At the PBEsol level, CsVCl₆ (110) (F4̄3m, No. 216) (7.1 Å thin film) shows a surface energy σ of 0.04 J/m2.
According to HSE06, Ru₃Ga₂Al (100) (Cmmm, No. 65) (4.2 Å thin film) (remark: doubtful: it includes the strain energy of another functional's geometry) has a surface energy σ of 2.27 J/m2.